| Crystal | Space group | System | Method | Remark | Result |
|---|---|---|---|---|---|
| α-cristobalite SiO2(101) with 4.9 single silanols per nm² | - | band of the bend of OH bonded to Si (mixed with the Si-O stretch of OH bonded to Si; the lower in wavenumber of 2 such; 2 modes per cell) at the reacting site after the step Hf-O-H* + AlMe3 → Hf-O-AlMe2* + CH4 (earlier: HfCl4 binds at O-H and loses Cl as HCl, then H2O replaces the grafted group's Cl with OH, releasing HCl (three times)), 1.6 nm² cell | DFT-PBEsol | such values missed their lab check in r2SCAN+rVV10; the product may have lower forms | intensity-weighted ⟨ν̃_harm⟩ 880 1/cm |
| Janus MoSSe homobilayer with atomic sequence S-Mo-Se-Se-Mo-S and stacking sequence AbA BcB from bottom to top | - | compressive normal stress of 4 GPa across the layers, letters run bottom to top, capital letters denote anions | r²SCAN+rVV10 | not checked against measurements | E_v(Γ) vs. top-surface vacuum level -5.890 eV; share of the VBM partial charge density in layer 1 from the bottom 44 %; share of the VBM partial charge density in layer 2 from the bottom 56 %; energy of the conduction band bottom at K with the top-side vacuum level set to zero -4.684 eV; layer 1 character of the conduction-band minimum (bottom layer = 1) 100 %; layer 2 character of the conduction-band minimum (bottom layer = 1) 0.00 % |
| a shorted capacitor of wurtzite Al0.75Sc0.25N (0001) between V(110) electrodes | - | 8 cation planes thick, ordered alloy with zigzag chains of the rarer cation, bcc V strained to fit the film, single domain | RPBE on r²SCAN+rVV10 geometries | the same calculation in HSE06 missed its lab check; the electrode is strained by up to 5.3%; an interface reacted | electron barrier height for polarization directed away from the interface 1.03 eV; n-type Schottky barrier with polarisation pointing towards the interface 1.57 eV; hole Schottky barrier height with polarization pointing away from the interface 2.75 eV; φ_Bp at the interface where P points from the film into the electrode 2.22 eV |
| amorphous In-Ga oxide (In:Ga = 1:2) | - | O atom (bonded to 3 Ga; 3.58 Å from the defect) at interstitial H (charge +1; as a hydroxyl; nearest metals Ga at 2.3 Å, Ga at 2.7 Å, In at 2.7 Å, Ga at 2.8 Å and Ga at 2.9 Å) | DFT-r2SCAN | such values missed their lab check; a learned potential made the glass; includes a lasting rearrangement of the glass | ¹⁷O quadrupolar coupling constant C_Q -5.03 MHz; η_Q 0.89 |
| surface-fluorinated monoclinic HfO2(001) bearing 7.6 bridging fluorine atoms per square nanometer | - | surface Hf atom (bonded to 4 O and 2 F, and to N of the adsorbate; 1.0 Å below the adsorbate-free surface's top heavy atom) beside intact adsorbed NH3, surface coverage 0.95 nm⁻² | r²SCAN ΔSCF on r²SCAN+rVV10 geometries | its lab check passed, but had no case like this; one of several forms of this termination; the surface is metastable, as it has a lower form; less sure for a transition metal in a compound | Hf 4f7/2 binding energy shift relative to the substrate peak 0.05 eV; Hf 4f7/2 XPS shift due to initial-state effects, measured from the substrate's own peak -0.27 eV; screening component of the substrate-referenced hafnium 4f7/2 binding-energy shift 0.32 eV |
| cubic yttrium sesquioxide | Ia-3, #206 | N–Si complex (N(O)–Si(Y)), charge +1, C1 symmetry, local vibrational mode: the 3rd highest of 5, shared by the defect's Si and N | HSE06 at r²SCAN's lattice | its lab check passed, but had no case like this | harmonic wavenumber 764 1/cm |
| moly disilicide (MoSi2) | I4/mmm, #139 | In at the Mo position (In(Mo)) | DFT-r2SCAN | - | QTAIM atomic charge q(In) 0.48 e; local magnetic moment on In 0 Bohr magnetons; defect relaxation volume 10.8 Å3; closest In-Si contact 2.73 angstrom; closest In-Mo contact 3.19 angstrom |
| reaction Ru(cymene)(tmm)* → Ru(tmm)* + cymene* on Ru(0001) precovered with 7.5 O per nm² | - | 1.59 nm² cell, cymene: p-cymene, tmm: trimethylenemethane | r²SCAN+rVV10//rev-vdW-DF2 | the same calculation in rev-vdW-DF2 missed its lab check on clean surfaces' barriers; the path may rise further; only an estimate, as no saddle converged | activation barrier relative to the adsorbed reactant 1.64 eV |